Computed values

| Crystal | Space group | System | Functional | Result | experimental value |
|---|---|---|---|---|---|
| Li$_{3}$TlF$_{6}$ | #14 | - | HSE06 | calculated smallest direct band-gap energy E$_{g}$,dir 5.44 eV | - |
| Hg$_{3}$In$_{2}$O$_{6}$ | #193 | - | HSE06 | calculated smallest direct band-gap energy E$_{g}$,dir 2.65 eV | - |
| BaCu$_{2}$GeSe$_{2}$S$_{2}$ | #152 | - | HSE06 | calculated smallest direct band-gap energy E$_{g}$,dir 2.04 eV; calculated band gap with SOC 2.00 eV; ρ$_{calc}$ 4.91 g/cm³; ΔE vs. competing phases 9 meV/atom | - |
| Ca24PdSn3O32 | Amm2 | - | r2SCANh | calculated band gap with SOC 2.15 eV; ρ$_{calc}$ 3.78 g/cm³; ΔE vs. competing phases 59 meV/atom | - |
| Mg$_{3}$BeGa$_{5}$ | #150 | - | r²SCAN | ΔE vs. competing phases 47 meV/atom; D(E$_{F}$) 0.18 per eV per atom | - |
| MoOsC | Pnnm | face: (1 0 0) | a learned potential, on slabs that it relaxed and DFT didn't | average surface energy of the equilibrium crystal shape from slabs relaxed with a machine-learned potential rather than DFT 3.95 J/m2; surface area share of the dominant form in the equilibrium morphology (slabs relaxed by ML potential, not DFT) 21 %; Wulff shape flatness (MLIP-relaxed slabs, no DFT relaxation) 1.01; elongation of the Wulff construction from slabs optimized with a machine learning interatomic potential but not with DFT 1.04; sphericity of the equilibrium crystal shape from slabs relaxed with a machine-learning potential rather than DFT 0.97; relative area of the {100} form in the equilibrium morphology (slabs optimised with a machine-learning force field, not by DFT) 10 % | - |
| CaZnIn(OH)S3 | P-3m1 | - | HSEsol | E$_{f}$ -1.24 eV atom⁻¹ | - |
| sodium trivanadate | #11 | - | r2SCAN+rVV10 | ρ$_{calc}$ 3.32 g/cm³; ΔE vs. competing phases 26 meV/atom; cohesion energy 5.73 eV atom⁻¹ | - |
| Th$_{3}$Co$_{3}$Sn$_{4}$ | #220 | - | r²SCAN | bulk elastic modulus 70 GPa | - |
| Bi$_{3}$SbTe$_{6}$ | #11 | - | r2SCAN+rVV10 | shear modulus G 8 GPa; Young's modulus of elasticity 22 GPa | - |
| tongbaite (trichromium dicarbide) | - | - | r²SCAN | ρ$_{calc}$ 6.71 g/cm³; ΔE vs. competing phases -4 meV/atom; cohesion energy 5.14 eV atom⁻¹; D(E$_{F}$) 0.47 per eV per atom | density = 6.68 g/cm³ (orthorhombic, X-ray density), cohesive energy = 5.67 eV per atom (orthorhombic, atomization energy from thermochemical data at 298 K) |
| Li$_{2}$LaAlO$_{4}$ | #152 | - | HSE06 | calculated smallest direct band-gap energy E$_{g}$,dir 5.58 eV; ρ$_{calc}$ 4.46 g/cm³; ΔE vs. competing phases 38 meV/atom | - |